Calculated properties

B20 cobalt monogermanide, Ga-on-Ge substitution, substituted fraction x = 1/16
functional: PBEsol
lattice constant a: 4.568 Å
mean distance from the doped site to its 13 nearest neighbours: 2.631 Å
change in volume per atom: -0.024 %

RuCuAl12 (Amm2, #38), Ga-on-Al substitution (next to 9 Al and 2 Ru), substituted fraction x = 1/48
functional: r2SCAN
mean distance from the doped site to its 11 nearest neighbours: 2.834 Å
change in volume per atom: 0.049 %

MoFe2B4 (Immm, #71)
functional: optB86b-vdW
remark: doubtful: it includes the strain energy of another functional's geometry
formation energy: -0.42 eV/atom

ScSn2SbTe5 (P3m1, #156)
functional: rVV10
highest zone-centre vibration of the computed cell: 206.2 cm⁻¹

HfTiZrSe4Te2 (Cm)
functional: r²SCAN+D3(BJ)
formation energy: -1.29 eV/atom

AlCu (P4/mmm)
functional: PBEsol
lattice constant a: 2.792 Å
lattice constant c: 3.355 Å
density: 5.748 g/cm³
mean distance to the nearest neighbour: 2.591 Å
shortest distance between two atoms: 2.591 Å
observed: AlCu (η, C2/m): density 5.31 g/cm³

SnSi5C6 (P3m1, #156), neutral C vacancy (site 1 of 6), 48-atom supercell, elemental reference states
functional: MACE-MPA-0+D3(BJ) (machine-learned potential)
formation energy: 2.36 eV

cesium hexafluorobismuthate, thin film exposing the (11-20) face, approx. thickness 8 Å, Br instead of the outermost F
functional: PBEsol
electron affinity: 5.74 eV